{"formula": "Pt2Sc3", "sg": "P-3m1", "xc": "HSE06", "elastic constant C33 [GPa]": 175.7, "elastic constant C44 [GPa]": 60.14, "νH": 0.321, "longitudinal wave speed cL in a polycrystal [km s⁻¹]": 4.577, "vt (polycrystal) [km s⁻¹]": 2.348, "Debye temperature ΘD from the average sound velocity [K]": 286.9}
{"formula": "Pt2S2Te4Zr", "sg": "P3m1", "xc": "rVV10", "elastic constant C33 [GPa]": 44.20, "elastic constant C44 [GPa]": 22.28, "νH": 0.257}
{"formula": "LaRu", "sg": "P6_3/mmc", "xc": "PBEsol", "elastic constant C33 [GPa]": 230.0, "elastic constant C44 [GPa]": 17.90, "direction-averaged Drude plasma frequency [eV]": 5.058, "bare in-plane plasma frequency ωp,ab [eV]": 3.254, "free-carrier plasma energy in the c direction [eV]": 7.455, "(ρλ)_avg over directions [10⁻¹⁶ Ω m²]": 14.35}
{"formula": "AsPbTi2Zr2", "sg": "I4mm", "xc": "PBEsol", "elastic constant C33 [GPa]": 217.3, "elastic constant C44 [GPa]": 69.18, "νH": 0.298, "longitudinal wave speed cL in a polycrystal [km s⁻¹]": 5.049, "vt (polycrystal) [km s⁻¹]": 2.708, "Debye temperature ΘD from the average sound velocity [K]": 336.9}
{"formula": "AgAlTa", "sg": "P4/nmm", "xc": "PBEsol", "elastic constant C33 [GPa]": 193.8, "elastic constant C44 [GPa]": 61.52, "direction-averaged Drude plasma frequency [eV]": 4.497, "bare in-plane plasma frequency ωp,ab [eV]": 5.333, "free-carrier plasma energy in the c direction [eV]": 1.951, "(ρλ)_avg over directions [10⁻¹⁶ Ω m²]": 13.84}
{"formula": "GeN4Sc2Zn", "sg": "I-4", "xc": "PBEsol", "elastic constant C33 [GPa]": 190.8, "elastic constant C44 [GPa]": 83.83, "νH": 0.351, "longitudinal wave speed cL in a polycrystal [km s⁻¹]": 7.030, "vt (polycrystal) [km s⁻¹]": 3.368, "Debye temperature ΘD from the average sound velocity [K]": 483.0}
{"formula": "Rh6TiV", "sg": "P4/mmm", "xc": "PBEsol", "elastic constant C33 [GPa]": 427.0, "elastic constant C44 [GPa]": 210.2, "νH": 0.250, "longitudinal wave speed cL in a polycrystal [km s⁻¹]": 6.683, "vt (polycrystal) [km s⁻¹]": 3.857, "Debye temperature ΘD from the average sound velocity [K]": 535.8}
{"formula": "Ge4Ru3W", "sg": "R3", "xc": "HSE06", "elastic constant C33 [GPa]": 400.6, "elastic constant C44 [GPa]": 67.42, "νH": 0.312, "longitudinal wave speed cL in a polycrystal [km s⁻¹]": 5.365, "vt (polycrystal) [km s⁻¹]": 2.807, "Debye temperature ΘD from the average sound velocity [K]": 384.3}
{"formula": "ordered TiS0.5Se0.5Te", "sg": "P3m1", "xc": "r2SCAN+rVV10", "elastic constant C33 [GPa]": 34.06, "elastic constant C44 [GPa]": 9.64, "νH": 0.246}
{"formula": "CuHf4N2S", "sg": "P-6m2", "xc": "PBEsol", "elastic constant C33 [GPa]": 295.4, "elastic constant C44 [GPa]": 105.2, "νH": 0.274, "longitudinal wave speed cL in a polycrystal [km s⁻¹]": 5.100, "vt (polycrystal) [km s⁻¹]": 2.847, "Debye temperature ΘD from the average sound velocity [K]": 389.1}
{"formula": "AuCu3Sc4", "sg": "P4/mmm", "xc": "PBEsol", "elastic constant C33 [GPa]": 147.1, "elastic constant C44 [GPa]": 54.89, "νH": 0.316, "longitudinal wave speed cL in a polycrystal [km s⁻¹]": 4.847, "vt (polycrystal) [km s⁻¹]": 2.514, "Debye temperature ΘD from the average sound velocity [K]": 324.8}
{"formula": "CsMgZnBO3Br2", "sg": "R3", "xc": "PBE0", "elastic constant C33 [GPa]": 35.66, "elastic constant C44 [GPa]": 6.63, "νH": 0.329, "longitudinal wave speed cL in a polycrystal [km s⁻¹]": 4.027, "vt (polycrystal) [km s⁻¹]": 2.032, "Debye temperature ΘD from the average sound velocity [K]": 230.8}